First-principles data

An As substitutional on O in β-gallia (C2/m, #12) (charge 0, spin 1/2, on the O site with 3 Ga at a mean 1.91 Å, about Cs symmetry, nucleus: O with 4 Ga at 1.84 to 2.19 Å, 2.94 Å from the atom with the most spin) was studied in hybrid DFT (HSE06) (remark: this charge is never the stable one), where its isotropic hyperfine interaction with the oxygen-17 nucleus equals -21.3 MHz, its ¹⁷O axial hyperfine parameter b with A∥ = a + 2b equals -4.48 MHz, its CQ(¹⁷O) equals -2.35 MHz, its quadrupole asymmetry parameter equals 0.13, its spin-up minus spin-down electron count in the atom's Voronoi cell equals 0.027 electrons and its s contribution to the site's PAW-sphere spin magnetisation equals 0.003 electrons.
Mg on Si's site next to a vacancy of O in α-quartz SiO2 (P3221) (charge +1, spin 1/2, about C1 symmetry, nucleus: Si with 4 O at 1.59 to 1.67 Å, 1.67 Å from the atom with the most spin) was studied in hybrid DFT (HSE06) (remark: HSE06, which gave the structure, may spread the hole too far), where its spin-up minus spin-down electron count in the atom's Voronoi cell equals -0.010 electrons, its s contribution to the site's PAW-sphere spin magnetisation equals -0.004 electrons, its PAW-sphere p spin population of the atom equals -0.010 electrons and its d-orbital spin population in the atom's PAW sphere equals -0.001 electrons.
Within DFT (r2SCAN), Al2LaGe2 (P-3m1, #164) (r2SCAN-optimized geometry) is found to have a Sharvin conductance per unit area through the (0001) plane of 0.177 ×10¹⁵ S/m², a Sharvin conductance per unit area through the (10-10) plane of 0.493 ×10¹⁵ S/m², a Sharvin conductance per unit area through the (11-20) plane of 0.496 ×10¹⁵ S/m² and a Sharvin conductance per unit area through the (10-11) plane of 0.443 ×10¹⁵ S/m².
Within DD-r2SCAN, an As substitutional on O in monoclinic zirconium oxide (P21/c, #14) (most stable configuration of each charge state) (remark: not checked against measurements) is found to have a lowest principal value of the defect elastic dipole, q = +1, Fermi energy at the valence-band maximum (expansion positive) of 11.8 eV, an intermediate principal double-force moment of the defect (elastic dipole, positive = expansive), charge +1, Fermi level at the top of the valence band of 15.0 eV and a largest principal value of the elastic dipole tensor in charge state +1 with the Fermi level at the VBM (positive for lattice expansion) of 24.6 eV.
Within rev-vdW-DF2, the reaction Al(C2H5)3Cl* → Al(C2H5)2Cl* + C2H5* on Al-terminated γ-TiAl(110) (remark: this method missed its lab check; only an estimate, as no saddle converged) is found to have an Ea from the adsorbed reactant of 0.44 eV.
Within HSE06 (relaxed in HSE06) + transition-state theory with r2SCAN prefactors, O vacancy in amorphous Ga–Zn–O with a cation ratio Ga:Zn of 5:1 (S3 (174-atom structural model)) (remark: a learned potential made the glass; not checked against measurements; corrected for the glass's own relaxation) is found to have a log10 of the defect diffusivity in cm²/s, charge +2, 100 °C of -22.1, a log10 of the defect diffusivity in cm²/s, charge +2, 200 °C of -17.7, a log10 of the defect diffusivity in cm²/s, charge +2, 300 °C of -14.9 and a log10 of the defect diffusivity in cm²/s, charge +2, 400 °C of -12.9.
Within optB88-vdW on rev-vdW-DF2 geometries, an ordered monolayer of the amine C12H27N (R-NH2 → RNH2*, R = dodecyl) on clean Mo(110) (grafting density 4.09 molecules/nm², 2 per simulation cell) (remark: this kind of calculation missed its lab check; such changes were mostly too negative; noisy by about 0.05 eV) is found to have a work function shift relative to the uncoated surface of -2.45 eV.
the reaction CH2C* + O* → CHC* + OH* on the Rh(211) surface was studied in rev-vdW-DF2 (remark: not checked against measurements), where its energy of reaction with all species adsorbed separately equals -0.63 eV.
adsorbed SiBr4 on Si-terminated tetragonal WSi2(112) was studied in detailed balance with unit sticking on r2SCAN+rVV10//rev-vdW-DF2 (remark: the same calculation in rev-vdW-DF2 missed its lab check on binding energies), where its common logarithm of the desorption rate coefficient k_des in s⁻¹ at 200 °C equals 11.5, its common logarithm of the desorption rate coefficient k_des in s⁻¹ at 300 °C equals 12.3 and its common logarithm of the desorption rate coefficient k_des in s⁻¹ at 400 °C equals 12.8.
the breaking of the silicon-silicon bond in Si(SiH3)2(OH)-SiH3 (a molecular model of silicon) by the HF2⁻ ion in water (associative pathway, 6 additional explicit waters, etchant concentration 1 mol/L) was studied in ωB97M-V/SMD//B3LYP-D4 (remark: this method missed its lab check), where its ΔE_elec of the reactant complex vs. separated reactants equals -31.5 kJ/mol, its ΔE_elec of TS1 (Si-F formation) vs. separated reactants equals 4.1 kJ/mol, its Eel(adduct intermediate) − Eel(separated reactants) equals -10.8 kJ/mol, its electronic energy of the second transition state relative to the separated reactants (Si-Si breaks and H transfer) equals 40.3 kJ/mol and its electronic energy of the post-reaction complex with respect to the separated reactants equals -142.3 kJ/mol.
A Sb substitutional on Ga in CuAu-ordered AlGaAs2 (P-4m2, #115) (ordered alloy) was studied in hybrid DFT (HSE06), where its highest stable charge state equals 2 e and its lowest stable net charge equals 0.00 e.
An F atom (bonded to Zr) of intact adsorbed ZrF4 on hydroxylated α-Al2O3(0001) termination with 15.3 μ-OH/nm² (θ = 0.73 nm⁻²) was studied in HSE06 ΔSCF on r2SCAN+rVV10 geometries (remark: its lab check passed, but had no case like this), where its F 1s XPS peak position on a binding-energy scale zeroed at the adsorbate-free surface's vacuum level and calibrated with one measured line equals 687.58 eV.
The reaction C6H12BO3* + H* → C6H13BO3 at a full inhibitor layer of pinacolborane (bound by HBpin + H* → BC6H12O2* + H2; 3.3 per nm²) on amorphous HfO2 with 6.7 OH/nm² (surface cell area 1.19 nm²) was studied in rev-vdW-DF2//r2SCAN+rVV10 (remark: r2SCAN+rVV10 missed its lab check on layers' densities and losses; one patch of a glass that a learned potential made), where its energy barrier equals 1.11 eV, its reaction energy before product desorption equals 0.75 eV, its ΔE_rxn (separated products) equals 1.97 eV and its product desorption energy equals 1.23 eV.
An H atom (neighbours In at 1.89 Å (which has 5 O), Zn at 2.01 Å (4 O), In at 2.04 Å (5 O); nearest O at 2.52 and 2.55 Å) at interstitial H (charge -1; as H on metal; nearest metals In at 1.9 Å, Zn at 2.0 Å, In at 2.0 Å, Ga at 3.2 Å and In at 3.5 Å) in amorphous In-Ga-Zn oxide (In:Ga:Zn = 4:1:1) was studied in DFT (r2SCAN) (remark: such values missed their lab check, which had only other elements; a learned potential made the glass; usually not the lowest form at this charge), where its C_Q(²H) equals 0.028 MHz and its η (EFG) equals 0.83.
Within B2GP-PLYP-D3(BJ)//ωB97X-D3(BJ), the gas-phase dissociative electron attachment e⁻ + SiCl3(SH) → SiCl2(SH)⁻ + Cl (remark: not checked against measurements) is found to have a thermodynamic energy threshold E_thr at 0 K of 1.95 eV.
An O atom (bonded to 3 In and 1 Ga; 3.98 Å from the defect) at interstitial H (charge -1; as a hydroxyl; nearest metals In at 2.6 Å, In at 2.6 Å, In at 2.7 Å, Ga at 2.8 Å and Ga at 2.9 Å) in amorphous In-Ga oxide (In:Ga = 3:1) was studied in DFT (r2SCAN) (remark: such values missed their lab check; a learned potential made the glass; it may ionize in a larger cell; metals trap two of the electrons, and in HSE06 such forms are almost never as stable as charge +1), where its ¹⁷O quadrupolar coupling constant C_Q equals -2.30 MHz and its η (EFG) equals 0.10.